1. Sr3Zn2Sn2 [C2/m], Y substituting for Sr (12-fold site), 1 in 15: r2SCAN substitutional energy 0.11 eV
2. FrVN2 [Fd-3m], Ta substituting for V, 1 in 8: r2SCAN substitutional energy -0.65 eV
3. hexagonal Al5Co2 [P63/mmc], ruthenium substituting for cobalt (Ru(Co)) (12-fold site), 1 in 8: HSE06 (remark: doubtful: it includes the strain energy of another functional's geometry) substitutional energy -1.21 eV
4. rhombohedral Sn2Rh3Sc2 [R3m], bismuth substituting for tin (Bi(Sn)) (11-fold site), 1 in 8: HSE06 substitutional energy 0.19 eV
5. rhombohedral NbHf3N4 [R-3m], bismuth substituting for niobium (Bi(Nb)), 1 in 4: mBEEF (remark: doubtful: it includes the strain energy of another functional's geometry) substitutional energy 6.48 eV
6. hexagonal Sc2La3Ge3 [P63/mcm], lutetium substituting for scandium (Lu(Sc)), 1 in 8: HSE06 (remark: doubtful: it includes the strain energy of another functional's geometry) substitutional energy -0.10 eV
7. B2 RuV [Pm-3m], aluminum substituting for vanadium (Al(V)), 1 in 16: optB86b-vdW (remark: doubtful: it includes the strain energy of another functional's geometry) substitutional energy -1.73 eV
8. spinel Cr2HgO4, zinc substituting for mercury (Zn(Hg)), 1 in 4: HSE06 (remark: doubtful: it includes the strain energy of another functional's geometry) substitutional energy -2.79 eV
9. trigonal ordered HgS0.75Se0.25 [P3m1], antimony substituting for selenium (Sb(Se)) (site 2 of 2), 1 in 6: r2SCAN substitutional energy 1.40 eV
10. tetragonal CdSrCs2As2 [P-4m2], phosphorus substituting for arsenic (P(As)), 1 in 16: SevenNet-l3i5 (machine-learned potential) (remark: doubtful: it relaxed to a cell whose proportions differ from the given one's by over 8%) substitutional energy 0.27 eV
11. hexagonal Al3Ti10Sb3 [P-62m], cadmium substituting for antimony (Cd(Sb)), 1 in 6: r2SCAN+SOC substitutional energy 2.12 eV
12. tetragonal Ga4PtIr3Sr2 [P-4m2], silicon substituting for gallium (Si(Ga)) (site 1 of 3), 1 in 16: MACE-MPA-0 (machine-learned potential) substitutional energy -0.47 eV
13. orthorhombic La3GdO [Cmmm], yttrium substituting for gadolinium (Y(Gd)), 1 in 6: PBEsol substitutional energy 0.00 eV
14. VInO4-V, carbon substituting for oxygen (C(O)) (4-fold site), 1 in 32: mBEEF (remark: doubtful: it includes the strain energy of another functional's geometry) substitutional energy 5.83 eV
15. rhombohedral Au3Ni3Te8 [R-3m], indium substituting for gold (In(Au)) (6-fold site), 1 in 6: r2SCAN substitutional energy -0.53 eV
16. cubic RhThSb [F-43m], tellurium substituting for antimony (Te(Sb)), 1 in 8: HSE06 (remark: doubtful: it includes the strain energy of another functional's geometry) substitutional energy 0.58 eV
17. Ru3PtAl4 [Pmmm], Cd substituting for Al (next to 6 Al and 8 Ru), 1 in 16: r2SCAN+SOC (remark: doubtful: it includes the strain energy of another functional's geometry) substitutional energy 2.98 eV
18. paraelectric SbSI, phosphorus substituting for antimony (P(Sb)), 1 in 8: MACE-MPA-0 (machine-learned potential) (remark: doubtful: it includes the strain energy of another functional's geometry) substitutional energy 0.62 eV
19. trigonal ordered Hf1.5Zr0.5BiAs [P3m1], phosphorus substituting for arsenic (P(As)) (next to 6 Hf), 1 in 8: PET-OMAD-S (machine-learned potential) substitutional energy -0.88 eV
20. monoclinic ordered HfS0.25Se0.75Te [Pm], tantalum substituting for hafnium (Ta(Hf)) (site 3 of 4), 1 in 8: BEEF-vdW (remark: doubtful: it includes the strain energy of another functional's geometry) substitutional energy 2.03 eV
21. B1 PbSe, calcium substituting for lead (Ca(Pb)), 1 in 16: MS1 (remark: doubtful: it includes the strain energy of another functional's geometry) substitutional energy -3.18 eV
22. hexagonal ordered W0.5Mo0.5S1.5Se0.5 [P-6m2], vanadium substituting for tungsten (site 2 of 2), 1 in 6: PBEsol (remark: doubtful: it includes the strain energy of another functional's geometry) substitutional energy -0.08 eV
23. tetragonal Pd6ScLa [P4/mmm], gold substituting for palladium (Au(Pd)) (next to 8 Pd and 4 Sc), 1 in 24: r2SCAN+SOC (remark: doubtful: it includes the strain energy of another functional's geometry) substitutional energy -0.26 eV
24. Ti3Sb [Pm-3n], In substituting for Sb, 1 in 8: PET-MAD-S 1.6 (machine-learned potential) substitutional energy 1.31 eV
25. GeAsSe, silicon substituting for arsenic (Si(As)) in a sheet, 1 in 12: LDA (remark: doubtful: it includes the strain energy of another functional's geometry) substitutional energy 0.88 eV
26. monoclinic TaSc2MgN4 [P2/m], molybdenum substituting for tantalum (Mo(Ta)), 1 in 4: r2SCAN+SOC (remark: doubtful: it includes the strain energy of another functional's geometry) substitutional energy 2.05 eV
27. tetragonal BiIn [P4/nmm], magnesium substituting for indium (Mg(In)), 1 in 16: PBEsol (remark: doubtful) substitutional energy -0.24 eV
28. trigonal Al3Mn8Hf [P3m1], tin substituting for aluminum (Sn(Al)) (next to 3 Al, 1 Hf and 12 Mn), 1 in 9: PBEsol substitutional energy 1.01 eV
29. hexagonal ordered Nb2In0.5Ga0.5B [P-6m2], germanium substituting for gallium (Ge(Ga)), 1 in 4: HSE06 substitutional energy -0.16 eV
30. triclinic SnZnAg2S3Te [P1], chlorine substituting for tellurium (Cl(Te)), 1 in 5: r2SCAN substitutional energy -0.79 eV
31. alpha-quartz GeO2 [P3121], Te substituting for Ge, 1 in 9: r2SCAN (remark: doubtful: two programs disagree under PBEsol) substitutional energy 3.12 eV
32. hexagonal Ga9Ir2Ba [P6/mmm], platinum substituting for iridium (Pt(Ir)), 1 in 4: HSE06 (remark: doubtful: it includes the strain energy of another functional's geometry) substitutional energy 0.30 eV